DFT results

## Al$_2$CuAg$_2$(001) surface (space group C2/m, #12), film 4.6 angstroms in thickness
PET-OMat-S (machine-learned potential) results
surface energy per unit area: 0.98 J/m^2

## Pt$_2$Li (space group Fd-3m, #227)
PBEsol results
remark: doubtful
density of states N(E) averaged over approximately E$_F$ ± 0.4 eV: 0.391 states/eV per atom

## SnSi5Ge6 (space group P-4m2)
PBEsol results
remark: doubtful: it includes the strain energy of another functional's geometry
enthalpy of formation: 0.06 eV per atom

## sinoite (Si$_2$N$_2$O), neutral V$_\text{Si}$, relative to the pure elements, supercell of 30 atoms
r2SCAN+D4 results
remark: doubtful: it includes the strain energy of another functional's geometry
energy of formation: 13.14 eV

## SnPb$_5$O$_6$ (space group Pm, #6), sheet, 2L
rVV10 results
nearest-neighbor distance averaged over all atoms: 2.301 Å
distance between the outermost atomic planes: 7.531 Å
average interlayer spacing: 5.083 Å

## AuCuO4F2 (space group C2)
PBE+D3(BJ) results
remark: without LO-TO splitting
highest-frequency Γ mode without LO–TO splitting: 1141 cm^-1

## K2ClBr (space group R-3m), (11-20) surface, 6.8 Å film
PBEsol results
surface energy per unit area: 0.26 J/m^2

## RbCsI$_2$ (space group R-3m, #166)
PBE results
lattice constant a: 5.417 Å
c-axis lattice parameter: 26.61 Å

## Sr$_3$AsCl$_3$ (space group Pm-3m, #221), neutral H$_\text{i}$, calculated in a cell of 28 atoms
PBEsol results
largest displacement magnitude among host-lattice atoms: 0.128 Å

## GaIn$_2$Sb$_3$(11-20) surface (space group P3m1, #156), film 9.0 angstroms in thickness
PBEsol results
ionisation energy: 4.59 eV

## tetragonal WO3 (space group P4/ncc), (100) surface, 13.2 Å film
PBE results
remark: doubtful: it includes the strain energy of another functional's geometry
surface energy per unit area: 0.84 J/m^2

## GaAlAg$_2$Te$_4$ (space group I-4, #82), neutral V$_\text{Al}$, calculated in a cell of 32 atoms
r2SCAN results
mean outward relaxation of the nearest neighbours around the defect: -0.155 Å
largest displacement magnitude among host-lattice atoms: 0.205 Å